- isolated Ag atom adsorbed on α-Al$_{2}$O$_{3}$(0001) bearing 15.3 μ-OH groups per nm²: transition-state theory on PBEsol with r²SCAN+rVV10's prefactor (remark: the same calculation in r2SCAN+rVV10 missed its lab check on barriers) adatom hop rate per path along the second-easiest diffusion direction at 25 °C 4.6e+06 s⁻¹, adatom hop rate per path along the second-easiest diffusion direction at 100 °C 5.9e+07 s⁻¹, adatom hop rate per path along the second-easiest diffusion direction at 250 °C 1.1e+09 s⁻¹, adatom hop rate per path along the second-easiest diffusion direction at 400 °C 5.5e+09 s⁻¹
- hydroxylated bixbyite In$_{2}$O$_{3}$(111) surface with 3.4 bridging OH groups per nm², N atom (in C4H13N2Si; bonded to 2 C and Si) of the adsorbed product of the step O-H* + SiH(NMe2)3 → O-SiH(NMe2)2* + HNMe2, coverage 0.56 per nm²: r²SCAN ΔSCF on r²SCAN+rVV10 geometries (remark: its lab check passed, but had no case like this; the product may have lower forms) N 1s core-level binding energy (CLBE, from the surface's pre-adsorption vacuum level, aligned to one measured peak) 403.19 eV
- germanium interstitial in amorphous Ta$_{39}$Al$_{14}$N$_{47}$, relaxed from the largest voids, mean over sites: r2SCAN (remark: a learned potential made the glass) Bader partial charge of germanium at rest, not at the saddle point -0.37 e, Bader volume of Ge at rest 17.7 Å³, local moment on the Ge atom at its resting site 0 μ_B, relaxed NN distance around Ge 2.22 Å
- bromellite (BeO), Ti$_\text{i}$ center: DD-RSH-CAM (remark: a lower state may be missing; the guest may have taken a host atom's site; this method missed its lab check on levels) 300 K emission peak width (FWHM) for capture of a CBM electron by the +3 charge state 0.94 eV